Calculated properties

r2SCAN+rVV10 run on Sr2Rh2Sb (C2/c, monoclinic), (11-2) slab finished: surface energy σ = 1.0 J m⁻²
r2SCAN meta-GGA run on Sm2Co15Ga2 (R-3m, rhombohedral), (10-14) slab finished: surface energy σ = 2.0 J m⁻²
r2SCAN meta-GGA run on SrCa7Ta12O38 (R3, rhombohedral), (3-2-12) slab finished: surface energy σ = 1.0 J m⁻²
r2SCAN+rVV10 run on CdGa4Bi4S (R3m, rhombohedral), (11-23) slab finished: surface energy σ = 0.6 J m⁻²
r2SCAN meta-GGA run on Ba3SrTa2O9 (P6_3/mmc, hexagonal), (20-21) slab (remark: may be polar) finished: surface energy σ = 1.0 J m⁻²
r2SCAN meta-GGA run on Ba2MgCu2 (R-3m, rhombohedral), (0001) slab finished: surface energy σ = 0.2 J m⁻²
r2SCAN meta-GGA run on Y17Bi6GaO36 (P1, triclinic), (010) slab (remark: may be polar) finished: surface energy σ = 1.1 J m⁻²
r2SCAN+rVV10 run on NbPdGe (Pnma, orthorhombic), (112) slab finished: surface energy σ = 2.0 J m⁻²